First-principles data

Task: estimate the r2SCAN result for the vacancy–vacancy complex (VS–VZn) in zincblende ZnS (F-43m, no. 216) (charge -2, atom: S with 3 Zn at 2.26 Å, 2.2 Å from the defect).
Answer: net Bader charge on S in the ground state -0.91 e and Δq_Bader(S) relative to the pristine bulk 0.03 e

Q: What does r2SCAN give for the Re–H complex (Re_Mo–H_i) in molybdenite (MoS2) (P63/mmc, no. 194) (2H phase, at the experimental lattice parameters, q = 0)?
A: The average Bader charge of 2 S atoms 4.1 Å from the defect center is -0.56 e, the Bader charge on a single Mo atom at 4.7 Å from the defect centre is 1.25 e and the Bader charge on a single S atom at 5.2 Å from the defect centre is -0.63 e.